Simulation summary

## ordered K0.5Na1.5AuAs in Pm, #6
DFT-r2SCAN results
unsigned quadrupole coupling constant (QCC) of Au: 622 MHz
highest Au NQR frequency: 321 MHz